Calculated properties

* AgTa$_{2}$S$_{4}$ (space group No. 194), element: Ag, temperature: 600, vacancies: 0: PET-MAD corrected by r²SCAN+rVV10, by classical dynamics log₁₀ D*_Ag (600 K, perfect crystal, value or upper limit) -4.87 log₁₀ of cm²/s, activation energy of silver self-diffusion in the defect-free crystal from molecular dynamics with a DFT-corrected interatomic potential 0.21 eV
* AgAsO$_{3}$ (space group No. 34), element: Ag, temperature: 600, vacancies: 0: PET-MAD corrected by r²SCAN, by classical dynamics (remark: from simulated cells that differ widely) log₁₀ D*_Ag (600 K, perfect crystal, value or upper limit) -6.92 log₁₀ of cm²/s, log σ$_{ion}$ (or upper bound) for Ag in the ideal lattice from DFT-corrected MLIP MD at T = 600 K -1.81 S/cm, activation energy of silver self-diffusion in the defect-free crystal from molecular dynamics with a DFT-corrected interatomic potential 0.54 eV
* AgNb2Se4 (space group Cmcm), element: Ag, temperature: 600, vacancies: 0: PET-OMat corrected by r²SCAN, by classical dynamics log₁₀ D*_Ag (600 K, perfect crystal, value or upper limit) -4.60 log₁₀ of cm²/s, activation energy of silver self-diffusion in the defect-free crystal from molecular dynamics with a DFT-corrected interatomic potential 0.16 eV
* AgSbO$_{3}$ (space group No. 227), element: Ag, temperature: 600, vacancies: 0: PET-MAD corrected by r²SCAN, by classical dynamics (remark: an upper limit) log₁₀ D*_Ag (600 K, perfect crystal, value or upper limit) -8.09 log₁₀ of cm²/s, log σ$_{ion}$ (or upper bound) for Ag in the ideal lattice from DFT-corrected MLIP MD at T = 600 K -3.44 S/cm
* Ag$_{3}$V$_{4}$S$_{8}$ (space group No. 8), element: Ag, temperature: 600, vacancies: 0: PET-OMat corrected by r²SCAN, by classical dynamics log₁₀ D*_Ag (600 K, perfect crystal, value or upper limit) -4.50 log₁₀ of cm²/s, log σ$_{ion}$ (or upper bound) for Ag in the ideal lattice from DFT-corrected MLIP MD at T = 600 K 0.36 S/cm, activation energy of silver self-diffusion in the defect-free crystal from molecular dynamics with a DFT-corrected interatomic potential 0.11 eV